DFT results

yttrium copper tin sulfide Y₃CuSnS₇ (P6₃, hexagonal), (112̄0) slab, Y termination above Y and 2 S, from the bulk band edges | hybrid DFT (HSE06) | electron affinity: 2.24 eV
magnesium cadmium telluride Mg₃CdTe₄ (P4̄3m, cubic), (100) slab, Cd (out of MgCd) termination above 2 Te, from the bulk band edges | r2SCAN+rVV10 | electron affinity: 3.44 eV
magnesium zinc telluride Mg₂ZnTe₃ (Cc, monoclinic), (331̄) slab, Mg₂ZnTe₃ termination above Mg₂ZnTe₃, from the bulk band edges | r2SCAN+rVV10 | electron affinity: 3.25 eV
Ca2Sn3O8 (C2/m), (001) surface, ending in Ca over 2 O, from the bulk band edges | hybrid DFT (HSE06) | electron affinity: 2.36 eV
RbSO2F (P21/m), (001) surface, ending in 2 O over Rb, from the bulk band edges | hybrid DFT (HSE06) | electron affinity: 1.35 eV
La2NiO4 (P42/ncm), (100) surface, ending in half a plane of O over O, from the bulk band edges | r2SCAN+U | electron affinity: 2.49 eV
vanadium molybdenum oxide V₂MoO₈ (C2/m, monoclinic), (201) slab, a half layer of MoO termination above O, from the bulk band edges | hybrid DFT (HSE06) | electron affinity: 6.64 eV
Ba5V3O12F (P63/m), (10-10) surface, ending in Ba over O, from the bulk band edges | DFT (r2SCAN) | electron affinity: 1.61 eV
zinc gallium aluminum selenide Zn₃GaAlSe₆ (R3, rhombohedral), (112̄0) slab, Zn termination above Zn₂Se₃, from the bulk band edges | hybrid DFT (HSE06) | electron affinity: 3.83 eV
La₅Si₃O₁₃ (101̄0) surface (P6₃/m, hexagonal), 2 O termination above SiO, from the bulk band edges | hybrid DFT (HSE06) | electron affinity: 3.30 eV
Sn(SeO₃)₂ (001) surface (P2₁/c, monoclinic), SeO termination above O and O, from the bulk band edges | hybrid DFT (HSE06) | electron affinity: 3.10 eV
KSi2P3 (C2/c), (11-1) surface, ending in Si over 2 P and 2 P, from the bulk band edges | hybrid DFT (HSE06) | electron affinity: 3.67 eV
palladium phosphide PdP₂ (C2/c, monoclinic), (110) slab, a half layer of P termination above P and Pd, from the bulk band edges | hybrid DFT (HSE06) | electron affinity: 4.99 eV
lanthanum gadolinium oxide La₃Gd₅O₁₂ (I2₁2₁2₁, orthorhombic), (111) slab, 2 O termination above O, from the bulk band edges | hybrid DFT (HSE06) | electron affinity: 1.10 eV
type-I clathrate Si (Pm-3n), (211) surface, ending in half a plane of Si over half a plane of Si, half a plane of Si and Si, from the bulk band edges | hybrid DFT (HSE06) | electron affinity: 4.02 eV; vs experiment: Si (Fd-3m): electron affinity = 4.05 eV (bulk)
Al(OH)2I·2H2O (C2/c), (100) surface, ending in half a plane of H over H, from the bulk band edges | r2SCAN+rVV10 | electron affinity: 1.03 eV